α-quartz SiO₂ (+3% (0001) biaxial strain) was studied in PET-MAD-S 1.6 (machine-learned potential), where its energy relative to the unstrained cell equals 6.241 meV/atom and its mean in-plane stress, positive in tension equals 2.461 GPa.